First-principles data

Ga4 I5 Li1 (space group I4) by r2SCAN+rVV10 -> enthalpy of formation -0.48 eV/atom
Ga1 O6 Pb1 Te1 (space group P-31c) by r2SCAN -> enthalpy of formation -1.37 eV/atom
Cl5 Hg1 Pd1 Rb1 (space group C2/c) by r2SCAN+rVV10 -> enthalpy of formation -1.12 eV/atom
F1 Se1 Zn1 (space group C2) by r2SCAN -> enthalpy of formation -1.46 eV/atom
B1 MgTe by r2SCAN+rVV10 -> enthalpy of formation -0.99 eV/atom [experiment: MgTe (wurtzite, P63mc): formation enthalpy -209.3 kJ/mol (298 K)]
Au7 Ca3 Ge4 (space group Imm2) by r2SCAN -> enthalpy of formation -0.53 eV/atom
Ba1 N1 O1 Y1 (space group Pca21) by r2SCAN -> enthalpy of formation -2.22 eV/atom
Al1 In3 Sb4 (space group P-43m) by r2SCAN+rVV10 -> enthalpy of formation -0.20 eV/atom
Cs2Li2PuO4 (space group C2/m) by r2SCAN+U -> enthalpy of formation -2.35 eV/atom
Ag2 F6 Na1 Ni1 (space group P21/c) by r2SCAN+U -> enthalpy of formation -1.92 eV/atom
Bi1 Ca1 In2 O6 (space group R3) by r2SCAN -> enthalpy of formation -1.88 eV/atom
H1 Mg1 P1 Sr1 (space group R-3m) by r2SCAN -> enthalpy of formation -0.95 eV/atom
Ag3 Br8 Mn2 (space group C2/m) by r2SCAN+U+rVV10 -> enthalpy of formation -0.72 eV/atom
Ca1 P2 Pd5 (space group Immm) by r2SCAN -> enthalpy of formation -0.72 eV/atom
P7 Rh12 Sc2 (space group P-6) by r2SCAN -> enthalpy of formation -0.96 eV/atom
Ba1 Ge3 Ir1 (space group I4mm) by r2SCAN -> enthalpy of formation -0.56 eV/atom